r2SCAN+rVV10 on rev-vdW-DF2 geometries predicts that an ordered monolayer of the carboxylic acid C13H26O2 (R-COOH → RCOO* + ½ H2, R = dodecyl) on theta-TaN(0001) terminated by Ta (Γ = 4.48 molecules nm⁻², 1/cell) (remark: not checked against measurements; the uncoated surface has a lower, rebuilt form; a carboxylate has bent over, and binds through its carbon too) has a grafting energy per molecule from the vapour onto the ungrafted surface (favourable when negative) of -4.31 eV.